Computed values

At the HSE06+D3(BJ) level, CH3N3O2S [P-1, #2] shows a theoretical band gap of 5.8 eV.
According to HSE03, RuV5Ge2 [P-4m2, #115] has a theoretical band gap of 0.0 eV.
According to PBEsol, AlNi4Y2Si3 [P-4m2, #115] has a theoretical band gap of 0.0 eV.
Measurements on unstrained Al2S3 (wurtzite) find a band gap of 4.1 eV (298 K). At the HSE06 level, Al2S3 (dialuminum trisulfide) [Cm, #8] (on the lattice of Ga2S3) shows a theoretical band gap of 2.9 eV.
According to HSE06, Cu4Zr6ScY [Pmm2, #25] has a theoretical band gap of 0.0 eV.
According to r2SCAN+SOC, La4SnSbTe2 [P2/m] (on the lattice of La4SnAsTe2) has a theoretical band gap of 0.0 eV.
At the PBEsol+DMFT level, SnVW2Se8 [P3m1, #156] shows a theoretical band gap of 0.0 eV.
According to PBEsol, Rb2CdTiO4 [I-4] has a theoretical band gap of 3.0 eV.
According to HSE06, Ni6Ga2Zn [C2/m] has a theoretical band gap of 0.0 eV.
As measured, SnZnLi2S4 (phase not stated) has a band gap of 2.87 eV. According to mBEEF, SnZnLi2S4 [P-42c, #112] has a theoretical band gap of 2.8 eV.
According to HSE06, ordered FeTe0.5Se0.5S [Pm, #6] (+2% biaxial strain in the (100) plane) has a theoretical band gap of 0.5 eV.
At the r2SCAN+rVV10 level, SrPbPBr [R3m, #160] (+1.5% uniaxial strain along [1-100]) shows a theoretical band gap of 1.6 eV.
At the PBEsol level, LiGaCl4 (lithium tetrachlorogallate) [I-4, #82] (at 1 GPa) shows a theoretical band gap of 4.3 eV.
According to r2SCAN, NbV2P [Cmcm] (-3% biaxial strain in the (001) plane, other dimensions held) has a theoretical band gap of 0.0 eV.
In the lab, GeBi2Te4 (R-3m) shows a band gap of 0.18 eV. According to SCAN+rVV10, GeBi2Te4 [R-3m, #166] has a theoretical band gap of 0.6 eV.
At the revPBE0 level, C4H9N7 [P21/m] shows a theoretical band gap of 7.2 eV.
According to PBEsol, ordered MgS0.25Se0.75 [P3m1, #156] has a theoretical band gap of 2.7 eV.
At the HSE06 level, IrSi (iridium monosilicide) [Pmmn, #59] (on the lattice of NiSi) shows a theoretical band gap of 0.0 eV.
When C (diamond, Fd-3m) is measured, the band gap is 5.3 eV (298 K). According to HSE06, C [C2/m] has a theoretical band gap of 4.8 eV.
At the SG4 level, Au4Ti [Pnma, #62] shows a theoretical band gap of 0.0 eV.
At the rVV10 level, C3H12AlN [R3m, #160] shows a theoretical band gap of 5.3 eV.
At the r2SCAN level, Ir5W [Amm2, #38] (+2.4% biaxial strain in the (100) plane) shows a theoretical band gap of 0.0 eV.
At the PBEsol level, IrRu7 [Fm-3m] (+2.25% shear strain between [110] and [001]) shows a theoretical band gap of 0.0 eV.
According to LDA, MoRhCo6 [P4/mmm] has a theoretical band gap of 0.0 eV.
At the HSEsol level, Pb3SnS4 [C2/c] shows a theoretical band gap of 0.4 eV.
At the LDA level, ordered AuAl0.5Ga0.5S0.5Se1.5 [P1, #1] (on the lattice of Ag2AlGaSSe3) shows a theoretical band gap of 1.2 eV.
At the PBEsol+U level, CaMgO2 (calcium magnesium dioxide) [Pmmn, #59] shows a theoretical band gap of 4.2 eV.
According to HSE12s, C2H12Ga2N2 [P21/c, #14] (at 1.5 GPa) has a theoretical band gap of 6.0 eV.
At the PBEsol level, NiCoPt6Fe4 [P4/mmm, #123] shows a theoretical band gap of 0.0 eV.
At the TASK level, Nb3Si2 [P4/mbm] shows a theoretical band gap of 0.0 eV.
At the HSE06 level, MgZnHg2SeTe3 [Amm2] shows a theoretical band gap of 1.0 eV.
At the PBEsol level, Ni2Au7 [P-31m, #162] (-0.5% uniaxial strain along [1-100]) shows a theoretical band gap of 0.0 eV.